{"compound": "Al₂BaZn", "space_group": "R3m", "method": "r2SCAN", "Re ε_r at 633 nm wavelength": -1.6, "ε″(633 nm)": 25}
{"compound": "AlH₂K", "space_group": "Cmcm", "method": "r2SCAN", "bulk elastic modulus [GPa]": 20}
{"compound": "C₁₄H₁₆N₂S", "space_group": "P-1", "method": "r2SCAN+rVV10", "rate of change of the band gap with pressure [meV/GPa]": -182, "theoretical volumetric deformation potential of the energy gap [eV]": 1.80, "theoretical volume deformation potential of the minimum direct band gap [eV]": 1.30, "incompressibility K [GPa]": 9.9}
{"compound": "Ge₃Ta₂Ti₃", "space_group": "P6₃/mcm", "method": "r2SCAN", "Ti–Ge nearest-neighbor distance [Å]": 2.57, "NN Ta–Ta separation [Å]": 2.65}
{"compound": "CoNi₄PdSe₈", "space_group": "F-43m", "method": "r2SCAN", "atomic volume [A^3/atom]": 18.4}
{"compound": "Rb4Ac3PuS8", "space_group": "R-3m", "method": "r2SCAN+rVV10", "electric field gradient (EFG) V_zz at actinium nuclei [×10²¹ V/m²]": 16.8, "EFG asymmetry parameter η at the Ac site": 0.33}
{"compound": "Ba₂GaPd₃Sn₄", "space_group": "P-4m2", "method": "r2SCAN", "atomic volume [A^3/atom]": 24.8}
{"compound": "AgF", "space_group": "P63/mcm", "method": "r2SCAN shifted to the HSE06 gap", "theoretical energy difference ΔE (absorption onset minus band gap) [eV]": 0.43, "optical absorption edge at 10 μm⁻¹ (direct transitions only) [eV]": 2.49, "optical absorption coefficient for vertical transitions at a wavelength of 589 nm [per μm]": 1.0, "ideal solar cell efficiency for a 0.5 μm thick absorber with direct absorption only [%]": 15.0}